Ge3S2Se (space group Cmcm) by r²SCAN → electron band mass 0.16 m₀